Simulation summary

HSE06 predicts that the BaPdSn3(100) surface (space group I4mm) (4.9 Å film) has an average DOS within approximately ±0.2 eV of the Fermi level of 0.678 states/eV per atom.
WC predicts that the Pt3Si(001) surface (space group Pnma) (13.8 Å film) has an average DOS within approximately ±0.2 eV of the Fermi level of 0.442 states/eV per atom.
r2SCAN+rVV10 gives ScRuCoP2 (space group I-4m2) an average DOS within approximately ±0.2 eV of the Fermi level of 0.402 states/eV per atom.
r2SCAN predicts that the Ca2Mg3Ir(10-10) surface (space group P63/mmc) (10.2 Å film) has an average DOS within approximately ±0.2 eV of the Fermi level of 0.640 states/eV per atom.
MS0 gives the Ag2Cu3(101) surface (space group I4/mmm) (8.2 Å film) an average DOS within approximately ±0.2 eV of the Fermi level of 0.347 states/eV per atom.
r2SCAN+SOC gives the (101) surface of TaWSi4 (space group P4/mmm) (12.0 Å film) an average DOS within approximately ±0.2 eV of the Fermi level of 0.402 states/eV per atom.
HSE12 gives the Ta7V6(10-11) surface (space group R-3m) (12.9 Å film) an average DOS within approximately ±0.2 eV of the Fermi level of 0.527 states/eV per atom.
rev-vdW-DF2 predicts that the Bi3SeS3(010) surface (space group P21/m) (5.7 Å film) has an average DOS within approximately ±0.2 eV of the Fermi level of 0.334 states/eV per atom.
HSE06 gives the (110) surface of Hf2RuRh (space group Fm-3m) (6.8 Å film) (remark: doubtful) an average DOS within approximately ±0.2 eV of the Fermi level of 0.490 states/eV per atom.
PBEsol gives the (10-11) surface of Mo2Al (space group P-3m1) (11.0 Å film) an average DOS within approximately ±0.2 eV of the Fermi level of 0.605 states/eV per atom.
PBEsol predicts that the MgNi2In(10-10) surface (space group P63/mmc) (3.7 Å film) has an average DOS within approximately ±0.2 eV of the Fermi level of 0.852 states/eV per atom.
HSE06 gives the YPt2Ge(11-20) surface (space group P63/mmc) (10.8 Å film) an average DOS within approximately ±0.2 eV of the Fermi level of 0.367 states/eV per atom.
PBEsol gives the Ir4Zn5(110) surface (space group I4/mmm) (5.6 Å film) an average DOS within approximately ±0.2 eV of the Fermi level of 1.202 states/eV per atom.
BLYP predicts that the LaPdGaAl(11-20) surface (space group R3m) (8.5 Å film) has an average DOS within approximately ±0.2 eV of the Fermi level of 0.806 states/eV per atom.
r2SCAN+SOC gives the Pd2Ag5(001) surface (space group C2/c) (11.0 Å film) (remark: doubtful) an average DOS within approximately ±0.2 eV of the Fermi level of 0.291 states/eV per atom.
r2SCAN+D3(BJ) gives the MgSc3In2(10-10) surface (space group P-3m1) (12.9 Å film) an average DOS within approximately ±0.2 eV of the Fermi level of 0.876 states/eV per atom.